According to a mean-field microkinetic model on rev-vdW-DF2 (worse than guessing on published processes), thermal ALD of CoSi2 on Co/Si-terminated CoSi2(110) from Co(iPr-amd)2, then Si2Cl6, then H2 (doses: 10 Pa for 2 s then 100 Pa for 10 s then 100 Pa for 10 s, with 5 s purges, iPr-amd: N,N'-diisopropylacetamidinate) (remark: this model missed its lab check; the precursor already loosens a ligand as it lands; the model has no sink for the precursor's carbon, so any that stays limits growth; self-limited growth, with solid Si3N4 favoured) has a net Co growth per cycle (400 °C) of 0.62 atoms/nm² and a net Si growth per cycle (400 °C) of 1.2 atoms/nm².
According to a mean-field microkinetic model on RPBE//rev-vdW-DF2 (worse than guessing on published processes), thermal CoCp2/H2O ALD of Co on Co(0001) (doses: 10 Pa for 2 s then 100 Pa for 10 s, with 5 s purges) (remark: this model missed its lab check; the model has no sink for the precursor's carbon, so any that stays limits growth; no growth of Co, with solid Co3O4 favoured; that may be false, as this functional puts deposition too far uphill) has a net Co growth per cycle (400 °C) of 0.00 atoms/nm².